Simulation summary

| Compound | System | Method | Remark | Result |
|---|---|---|---|---|
| Ga2O3 (amorphous) | O atom (of a hydroxyl; neighbours Ga at 1.88 Å (which has 4 O), Ga at 1.93 Å (5 O); H at 0.979 Å; 0.98 Å from the defect) at an O vacancy holding two H (charge +2; as one H on metal and a hydroxyl; the missing O was bonded to 3 Ga; nearest metals Ga at 1.9 Å, Ga at 2.3 Å, Ga at 2.5 Å, Ga at 2.7 Å and Ga at 2.9 Å) | r²SCAN | such values missed their lab check; a learned potential made the glass | ¹⁷O quadrupole coupling constant (C_Q) 6.57 MHz; EFG asymmetry parameter η 0.55 |
| amorphous mixed oxide of indium, gallium and zinc in the atomic proportions 2:3:1 | O atom (bonded to 1 In and 2 Ga; 3.26 Å from the defect) at an O vacancy (charge +2; the missing O was bonded to 1 In and 2 Ga; nearest metals Ga at 2.3 Å, Ga at 2.4 Å, In at 2.6 Å, Zn at 2.8 Å and Ga at 3.1 Å) | LAK on r2SCAN geometries | such values missed their lab check; a learned potential made the glass; includes a lasting rearrangement of the glass | ¹⁷O quadrupole coupling constant (C_Q) 3.91 MHz |
| InGaZnO4 (amorphous) | O atom (bonded to 1 In, 1 Ga and 1 Zn; 3.10 Å from the defect) at an O vacancy holding one H (charge -1; as H on metal; the missing O was bonded to 2 In and 2 Zn; nearest metals Zn at 1.8 Å, Zn at 2.0 Å, In at 2.1 Å, In at 2.6 Å and Zn at 3.8 Å) | HSE06 on r2SCAN geometries | such values missed their lab check; a learned potential made the glass; it may ionize in a larger cell; metals trap two of the electrons, and in HSE06 such forms are almost never as stable as charge +1 | ¹⁷O quadrupole coupling constant (C_Q) 6.20 MHz |
| amorphous mixed oxide of indium, gallium and zinc in the atomic proportions 2:1:2 | O atom (bonded to 1 In and 2 Zn; 3.91 Å from the defect) at an O vacancy holding one H (charge -1; as H on metal; the missing O was bonded to 1 In, 1 Ga and 1 Zn; nearest metals Ga at 1.5 Å, Zn at 1.9 Å, In at 2.0 Å, Zn at 3.4 Å and Zn at 3.7 Å) | r²SCAN | such values missed their lab check; a learned potential made the glass; it may ionize in a larger cell; metals trap two of the electrons, and in HSE06 such forms are almost never as stable as charge +1 | ¹⁷O quadrupole coupling constant (C_Q) 3.88 MHz; EFG asymmetry parameter η 0.69 |
| amorphous mixed oxide of indium, gallium and zinc in the atomic proportions 5:1:6 | O atom (bonded to 3 In and 1 Zn; 3.26 Å from the defect) at an O vacancy (charge 0; the missing O was bonded to 3 In and 1 Zn; nearest metals Zn at 1.6 Å, In at 2.1 Å, In at 2.3 Å, In at 2.8 Å and In at 2.9 Å) | HSE06 on r2SCAN geometries | such values missed their lab check; a learned potential made the glass | ¹⁷O quadrupole coupling constant (C_Q) -1.84 MHz |
| amorphous In-Ga-O with In:Ga = 1:2 | O atom (bonded to 1 In and 2 Ga at 1.87 to 2.12 Å), defect-free, melt-quenched sample 8 | HSE06 on r2SCAN geometries | such values missed their lab check; a learned potential made the glass | ¹⁷O quadrupole coupling constant (C_Q) 5.35 MHz |
| amorphous In-Ga-O with In:Ga = 1:5 | O atom (bonded to 3 Ga; 3.56 Å from the defect) at an O vacancy with one H 2.9 Å away (charge -1; as H on metal; the missing O was bonded to 4 Ga; the metals nearest to the vacant site are Ga at 1.4 Å, Ga at 1.5 Å, Ga at 2.4 Å, Ga at 3.5 Å and Ga at 3.8 Å) | HSE06 on r2SCAN geometries | such values missed their lab check; a learned potential made the glass; metals trap two of the electrons, and in HSE06 such forms are almost never as stable as charge +1 | ¹⁷O quadrupole coupling constant (C_Q) 3.33 MHz |
| amorphous In-Zn-O with In:Zn = 5:1 | O atom (bonded to 3 In at 2.06 to 2.16 Å), defect-free, melt-quenched sample 4 | r²SCAN | such values missed their lab check; a learned potential made the glass | ¹⁷O quadrupole coupling constant (C_Q) 4.87 MHz; EFG asymmetry parameter η 0.76 |
| amorphous In-Ga-Zn oxide (In:Ga:Zn = 3:1:2) | O atom (bonded to 1 In and 3 Zn; 2.98 Å from the defect) at an O vacancy with one H 3.6 Å away (charge -1; as H on metal; the missing O was bonded to 3 In and 1 Ga; the metals nearest to the vacant site are Zn at 1.5 Å, Ga at 1.6 Å, In at 2.5 Å, Zn at 2.8 Å and Zn at 3.5 Å) | HSE06 on r2SCAN geometries | such values missed their lab check; a learned potential made the glass; it may ionize in a larger cell; metals trap two of the electrons, and in HSE06 such forms are almost never as stable as charge +1 | ¹⁷O quadrupole coupling constant (C_Q) 2.14 MHz |
| In2O3 (amorphous) | O atom (bonded to 4 In; 3.28 Å from the defect) at an O vacancy (charge 0; the missing O was bonded to 4 In; nearest metals In at 1.8 Å, In at 1.9 Å, In at 2.2 Å, In at 2.9 Å and In at 3.5 Å) | HSE06 on r2SCAN geometries | such values missed their lab check; a learned potential made the glass; it may ionize in a larger cell | ¹⁷O quadrupole coupling constant (C_Q) 2.84 MHz |
| amorphous In-Ga-O with In:Ga = 2:1 | O atom (neighbours Ga at 1.95 Å (which has 5 O), In at 2.11 Å (5 O), Ga at 2.17 Å (4 O), In at 2.26 Å (6 O); 2.43 Å from the defect) at an O vacancy with one H 2.8 Å away (charge -1; as H on metal; the missing O was bonded to 2 In and 2 Ga; the metals nearest to the vacant site are In at 1.8 Å, Ga at 1.9 Å, In at 2.2 Å, Ga at 2.5 Å and Ga at 3.6 Å) | HSE06 on r2SCAN geometries | such values missed their lab check; a learned potential made the glass; metals trap two of the electrons, and in HSE06 such forms are almost never as stable as charge +1; includes a lasting rearrangement of the glass | ¹⁷O quadrupole coupling constant (C_Q) 2.65 MHz; EFG asymmetry parameter η 0.74 |
| amorphous In-Zn oxide (In:Zn = 1:2) | O atom (bonded to 1 In and 3 Zn; 3.96 Å from the defect) at interstitial H (charge +1; as a hydroxyl; nearest metals Zn at 2.4 Å, Zn at 2.4 Å, Zn at 2.5 Å, Zn at 2.6 Å and In at 2.6 Å) | LAK on r2SCAN geometries | such values missed their lab check; a learned potential made the glass | ¹⁷O quadrupole coupling constant (C_Q) -1.73 MHz |
| amorphous Ga-Zn-O with Ga:Zn = 1:5 | O atom (bonded to 4 Zn; to 5 Zn without the defect; 3.25 Å from the defect) at an O vacancy with one H 2.4 Å away (charge -1; as H on metal; the missing O was bonded to 4 Zn; the metals nearest to the vacant site are Zn at 1.6 Å, Zn at 1.6 Å, Zn at 1.8 Å, Zn at 2.3 Å and Zn at 3.2 Å) | LAK on r2SCAN geometries | such values missed their lab check; a learned potential made the glass; the structure isn't a minimum in HSE06; it may ionize in a larger cell; metals trap two of the electrons, and in HSE06 such forms are almost never as stable as charge +1; the sign means little, as η is near 1 | ¹⁷O quadrupole coupling constant (C_Q) -2.17 MHz |
| amorphous mixed oxide of indium, gallium and zinc in the atomic proportions 10:1:1 | O atom (bonded to 3 In and 1 Zn; 3.47 Å from the defect) at an O vacancy (charge 0; the missing O was bonded to 3 In and 1 Zn; nearest metals In at 2.1 Å, In at 2.1 Å, Zn at 2.6 Å, In at 2.9 Å and Zn at 3.7 Å) | r²SCAN | such values missed their lab check; a learned potential made the glass | ¹⁷O quadrupole coupling constant (C_Q) 1.90 MHz; EFG asymmetry parameter η 0.82 |
| amorphous mixed oxide of indium, gallium and zinc in the atomic proportions 5:1:3 | O atom (bonded to 3 In; to 3 In and 1 Ga without the defect; 3.56 Å from the defect) at interstitial H (charge -1; as a hydroxyl; nearest metals In at 2.3 Å, Zn at 2.5 Å, In at 2.5 Å, In at 2.7 Å and Zn at 3.0 Å) | LAK on r2SCAN geometries | such values missed their lab check; a learned potential made the glass; metals trap two of the electrons, and in HSE06 such forms are almost never as stable as charge +1; includes a lasting rearrangement of the glass | ¹⁷O quadrupole coupling constant (C_Q) 4.00 MHz |
| amorphous In-Ga-Zn oxide (In:Ga:Zn = 1:3:6) | O atom (neighbours Zn at 1.94 Å (which has 3 O), Ga at 1.94 Å (4 O), Ga at 1.97 Å (4 O), Zn at 2.37 Å (4 O); 2.0 Å from the defect) at an O vacancy (charge +2; the missing O was bonded to 2 Ga and 1 Zn; nearest metals Ga at 1.6 Å, Ga at 2.0 Å, Zn at 2.4 Å, Ga at 3.3 Å and Zn at 3.3 Å) | HSE06 on r2SCAN geometries | such values missed their lab check; a learned potential made the glass; includes a lasting rearrangement of the glass | ¹⁷O quadrupole coupling constant (C_Q) -4.62 MHz; EFG asymmetry parameter η 0.87 |